the transition state for diffusion of H into the Si-terminated C54-TiSi2(111) surface, axes a < b < c, the most weakly bound atom of an adsorbed layer of 10.3 H atoms/nm² (7 per cell), with the others left on the surface, between its most stable site on the surface and that up to 2.15 Å deep
functional: rev-vdW-DF2
remark: the clean surface is partly reconstructed; the layer reconstructs the surface, and other reconstructions may be lower
vibrational frequency of H in the fixed host (lower of two modes across the path): 1083 cm⁻¹
vibrational frequency of H in the fixed host (higher of two modes across the path): 1625 cm⁻¹

gas-phase dissociative electron attachment e⁻ + SiMe(OH)3 → Si(OH)3⁻ + CH3
functional: B2GP-PLYP-D3(BJ)//ωB97X-D3(BJ)
remark: not checked against measurements
thermochemical threshold energy at 0 K: 2.81 eV